ZnSe (F-43m) at a substitutional P doping level of 6.9×10²⁰ cm⁻³ (Se-site dopant fraction x = 3.12%), periodic array of neutral dopants, at the undoped r2SCAN lattice, no spin-orbit coupling
functional: TASK on r²SCAN geometries
remark: not checked against measurements
ΔE on doping of the lowest split VBM level: -0.484 eV
spectral weight in the lowest-energy level arising from valence band edge splitting: 10 %
shift caused by doping in the second lowest of the levels split from the top of the valence band: 0.134 eV
spectral weight w of the second-lowest-lying state split from the VB edge: 89 %

ordered Hf0.5Zr0.5O2 (Pc), W_Hf-La_Zr pair, polar orthorhombic phase, Hf and Zr in alternate (001) planes, charge 0, spin 1/2, about C1 symmetry, nucleus: O with 1 W at 2.09 Å, 2 Zr at 2.15 to 2.37 Å and 1 Hf at 2.22 Å, 2.09 Å from the atom with the most spin
functional: HSE06
principal component of A(¹⁷O) with the smallest absolute value: 3.97 MHz
principal component of A(¹⁷O) with the second-largest magnitude: 5.81 MHz
¹⁷O principal hyperfine coupling constant (largest in magnitude): -9.62 MHz
core-polarization contribution to the ¹⁷O isotropic hyperfine coupling constant: 2.25 MHz

Ru(0001), with a quarter layer of O in hcp hollows (2×2), band of the C-H stretch of CH bonded to two C and two Ru (one mode per cell) at the reacting site after the step RuCp2 → C10H9Ru* + H* (RuCp2 dissociates at a C-H bond of a ring), 1.0 nm² cell
functional: rev-vdW-DF2
remark: not checked against measurements; the product may have lower forms
IR intensity per cell with the field normal to the surface: 0.0 km/mol

tungsten silicide (WSi2) (I4/mmm), unsupported (110) film with a thickness of 4.09 nm, made, 18 atomic layers
functional: r2SCAN
relaxed interlayer spacing d_1,2 (layers numbered from the top): 2.247 Å
relaxed interlayer spacing d_2,3 (layers numbered from the top): 2.275 Å
relaxed interlayer spacing d_3,4 (layers numbered from the top): 2.270 Å